BLYP run on Li3Ag (Fm-3m), (001) plane strained biaxially by +1.6% finished: mean atomic volume = 17.1 Å³ per atom